Simulation summary

| Crystal | Case | Functional | Remark | Result |
|---|---|---|---|---|
| thermal-mode ALD of CoSi2, step 1 Co(CH2CHCH2)(CO)3, step 2 SiH4, step 3 H2, on the Si-terminated CoSi2(111) growth surface | doses: 10 Pa for 2 s then 100 Pa for 10 s then 100 Pa for 10 s, with 5 s purges | a mean-field microkinetic model on rev-vdW-DF2 (worse than guessing on published processes) | this model missed its lab check; growth from the precursor alone may be false; the model has no sink for the precursor's carbon, so any that stays limits growth; self-limited growth, with solid C favoured | net Co growth per cycle (200 °C) 2.0 atoms/nm²; net Si growth per cycle (200 °C) 4.0 atoms/nm² |
| CoSi on Co/Si-terminated CoSi(100) (thermal ALD, pulse order: Co(Me-amd)2, SiH4) | doses: 10 Pa for 2 s then 100 Pa for 10 s, with 5 s purges, Me-amd: N,N'-dimethylacetamidinate | a mean-field microkinetic model on optB88-vdW//rev-vdW-DF2 (worse than guessing on published processes) | this model missed its lab check; growth from the precursor alone may be false; the precursor already loosens a ligand as it lands; the model has no sink for the precursor's carbon, so any that stays limits growth; unlimited, CVD-like growth from an endless supply of gas, off the film's composition, with solid C favoured | net Co growth per cycle (100 °C) 3.8 atoms/nm²; net Si growth per cycle (100 °C) 7.7 atoms/nm²; net Co growth per cycle (300 °C) 5900 atoms/nm²; net Si growth per cycle (300 °C) 12000 atoms/nm²; net Co growth per cycle (400 °C) 38000 atoms/nm²; net Si growth per cycle (400 °C) 75000 atoms/nm² |